Simulation summary

Task: estimate the WC result for La₇Al (space group Fm3̄m, No. 225) (fixed La₇In cell).
Answer: computed energy band gap 0.00 eV

Task: estimate the DD-r2SCANH result for cubic CdO₂.
Answer: computed energy band gap 3.91 eV

When unstrained YN (Fm-3m) is measured, the band gap is 1.5 eV.
Q: What does HISS give for rock-salt YN (space group Fm-3m) (+3% uniaxial strain along [001], other dimensions held)?
A: The computed energy band gap is 1.61 eV.

In the lab, unstrained V2O5 (Pmmn) shows a band gap of 2.34 eV.
Q: What does GW (G0W0 from HSE06) give for B-V₂O₅ (under +4.5% shear between [001] and [010])?
A: The computed energy band gap is 2.84 eV.

Experiment gives unstrained NbC (NaCl type, Fm-3m) a band gap of 0 eV (a metal, no gap).
Q: What does vdW-DF3-opt1 give for rocksalt NbC (under +5.4% shear between [110] and [001])?
A: The computed energy band gap is 0.00 eV.

Q: What does MN15-L give for SrAl₂Te₄ (space group P4/nbm, No. 125)?
A: The computed energy band gap is 1.90 eV.

In experiments on unstrained NiMn (L1_0, P4/mmm), the band gap is 0 eV (a metal, no gap).
Q: What does HSE06 give for B2 NiMn (+3% strain applied along the [001] axis)?
A: The computed energy band gap is 0.00 eV.

Q: What does LDA give for Ni₂Al₂Ge (space group P3̄m1, No. 164)?
A: The computed energy band gap is 0.00 eV.

As measured, SiC (F-43m) has a band gap of 2.36 eV (3C, 298 K).
Q: What does AM05 give for 3C-SiC?
A: The computed energy band gap is 1.20 eV.

Q: What does HSE06 give for Pt6Cd3Ag (space group Pm)?
A: The computed energy band gap is 0.00 eV.

Task: estimate the HSE06 result for BaCaSe₂O₆ (space group R3̄, No. 148).
Answer: computed energy band gap 5.77 eV

Task: estimate the LAK result for MgZnAg2 (space group Fm-3m).
Answer: computed energy band gap 0.00 eV

Q: What does GW (G0W0 from HSE06) give for Al₄GaP₃Se₃ (space group Pmm2, No. 25) (remark: doubtful: the k-points may have missed a band edge, or a crossing of bands)?
A: The computed energy band gap is 2.28 eV.

In experiments on unstrained ZnS (4H, P63mc), the band gap is 3.85 eV.
Task: estimate the HSE06 result for 4H-ZnS (-2% strain applied along the [112̄0] axis).
Answer: computed energy band gap 3.38 eV

Task: estimate the HISS+SOC result for YZr3 (space group P-6m2).
Answer: computed energy band gap 0.00 eV

Q: What does PBEsol give for Ag₂CaPbBr₆ (space group R3, No. 146)?
A: The computed energy band gap is 2.19 eV.